{"formula": "Si2N2O", "sg": "Cmc21", "case": "Al on Si's site next to F on O's site, charge 0, C1 symmetry", "xc": "RPBE at r²SCAN's lattice", "average distance between the defect Al atom and 3 neighboring N atoms [angstrom]": 1.800, "F–Si bond length at the defect [angstrom]": 1.721}